Simulation summary

1. gas-phase dissociation W(vtms)(CO)4 → W(CO)4 + SiMe3(vinyl), vtms: vinyltrimethylsilane: B2GP-PLYP-D3(BJ)//ωB97X-D3(BJ) (remark: not checked against measurements) bond dissociation energy D_0 2.24 eV
2. rhodium silicide RhSi (#62), argon interstitial migration, relaxed Ar substitutes for Si and expels it, transport along [010] (fastest), at 1 bar of Ar, treated as a dilute solution with no compound forming: PBEsol + harmonic transition-state theory on rescaled r2SCAN geometries and vibrations (remark: not checked against measurements; the small cell strains the interstitial, raising its energy; the small cell strains the saddle, raising its energy; one saddle of the network is mostly a move of host atoms, with an assumed prefactor; a lower path may have been missed) log10 permeability in atoms/(m·s) at 100 °C -128.6, log10 permeability in atoms/(m·s) at 400 °C -64.6, log10 permeability in atoms/(m·s) at 800 °C -34.9